* a-HfO₂/a-In₃GaZn₂O₈ stack, Zn atom (bonded to 5 O at 1.89 to 2.25 Å; 3.0 Å from the defect's centre; 1.1 Å into the amorphous In3GaZn2O8 from the interface) at an O vacancy with added NH (charge +6; 0.7 Å into the amorphous In3GaZn2O8 from the interface) in a stack: PBEsol ΔSCF on HSE06 geometries (remark: atoms' shifts narrowly missed their lab check; one small model of the interface; includes a wider rearrangement of the stack; atoms move off their sites; the passivant doesn't stay bonded at the defect; a lower structure may be missing) ΔBE(Zn 2p) vs. the interior mean of defect-free amorphous In₃GaZn₂O₈ 1.17 eV, Zn 2p ΔBE (initial-state part, ref. mean BE inside a-In₃GaZn₂O₈ without the defect) 1.17 eV, core-hole screening part of the zinc 2p XPS peak shift from the mean position inside the defect-free amorphous In₃GaZn₂O₈ layer 0.00 eV
* a-InGaZnO (In:Ga:Zn = 1:1:4), Zn atom (with a share of the trapped electrons; neighbours O at 2.03, 2.03 and 2.04 Å; nearest metal Zn at 2.67 Å; 1.66 Å from the defect) at an O vacancy with one H 3.4 Å away (charge -1; as H on metal; the missing O was bonded to 1 Ga and 2 Zn; the metals nearest to the vacant site are Zn at 1.6 Å, Zn at 1.7 Å, Zn at 2.1 Å, Zn at 2.2 Å and Zn at 3.3 Å): r2SCAN ΔSCF (remark: not checked against measurements; a learned potential made the glass; it may ionize in a larger cell; metals trap two of the electrons, and in HSE06 such forms are almost never as stable as charge +1; includes a lasting rearrangement of the glass; without the cell's charged background, about 0.2 eV higher per unit of positive charge) EB(Zn 2p) − ⟨EB(Zn 2p, defect-free film)⟩ -0.01 eV